Computed values

DFT-PBE gives trigonal HfVS4 (space group No. 164) ((0001) biaxial strain, ε = +2%) a computed band-gap energy of 0.0 eV.
DFT-PBEsol gives stannite-type Cu2HgSnSe4 (+4.5% [001] uniaxial strain, lateral dimensions fixed) a computed band-gap energy of 0.0 eV. When unstrained Cu2HgSnSe4 (tetragonal, I-42m) is measured, the band gap is 0.17 eV.
rev-vdW-DF2 gives tetragonal TiCoGa5 (space group No. 123) (uniaxial strain ε = +1% along [001]) a computed band-gap energy of 0.0 eV.
DFT-PBE predicts that monoclinic Y2AlBN4 (space group No. 8) has a computed band-gap energy of 1.8 eV.